We ran MVS on a Ce-for-Ta substitution (Ce(Ta)) in B-Ta2O5 (1 in 12) (remark: doubtful: the moment doesn't fit the electron count, so bands are partly filled on this k-mesh) and found that its net spin magnetisation per cell is 0.892 μ_B and its maximum atom-resolved spin moment is 0.092 μ_B.
When Ni substituting for Li in a sheet of LiH2N (8.33% Ni) is calculated with v2-sregTM, the net spin magnetisation per cell is 1 μ_B and the maximum atom-resolved spin moment is 0.949 μ_B.
When Cu substituting for Ta in M-YTaO4 [C2/c] (25% Cu) is calculated with r²SCAN, the net spin magnetisation per cell is 2 μ_B and the maximum atom-resolved spin moment is 0.753 μ_B.
When a neutral H-site vacancy (v(H)) in a sheet of VSe2H (48-atom cell) is calculated with PBEsol, the net spin magnetisation per cell is 1 μ_B and the maximum atom-resolved spin moment is 0.245 μ_B.
We ran r2SCAN+rVV10 on Bi substituting for Ge in MgLa2GeO6 [R-3] (1 in 7) and found that its net spin magnetisation per cell is 1 μ_B and its maximum atom-resolved spin moment is 0.187 μ_B.
When Mn substituting for Hg in HgTe [P3221] (1 in 12) is calculated with r²SCAN, the net spin magnetisation per cell is 5 μ_B and the maximum atom-resolved spin moment is 4.522 μ_B.
We ran LDA on Mo substituting for Ga (4-fold site) in α-Ga4GeO8 [C2/m] (8.33% Mo) and found that its net spin magnetisation per cell is 1.044 μ_B and its maximum atom-resolved spin moment is 1.004 μ_B.
When a Ge-for-Ga substitution (Ge(Ga)) in Na3GaF6 [R-3] (1 in 4) is calculated with PBEsol+D3(BJ), the net spin magnetisation per cell is 1 μ_B and the maximum atom-resolved spin moment is 0.400 μ_B.
When a F-for-O substitution (F(O)) (next to 1 Ta) in Ta2VO6 [C2/m] (1 in 24) is calculated with r2SCAN+D3(BJ), the net spin magnetisation per cell is 13 μ_B and the maximum atom-resolved spin moment is 2.371 μ_B.
When a Lu-for-Ti substitution (Lu(Ti)) in geikielite (MgTiO3) [R-3] (1 in 8) is calculated with MS1, the net spin magnetisation per cell is 1 μ_B and the maximum atom-resolved spin moment is 0.109 μ_B.
When an As-for-S substitution (As(S)) in MgCd3S2Se2 [Fmm2] (1 in 8) is calculated with SOGGA, the net spin magnetisation per cell is 0.999 μ_B and the maximum atom-resolved spin moment is 0.250 μ_B.
When an Au-for-Co substitution (Au(Co)) in CoNiCuSi [F-43m] (1 in 8) is calculated with HSE06 (remark: doubtful), the net spin magnetisation per cell is 11.07 μ_B.